Computed values

We ran r²SCAN with HSE06 band edges on a potassium dopant on a barium site in ordered Ba₀.₅Sr₀.₅AgTeF (space group P4mm, #99) and found that its (0/-) level relative to the valence band maximum is 0.07 eV and its (0/-) level's depth below the conduction band minimum is 2.22 eV.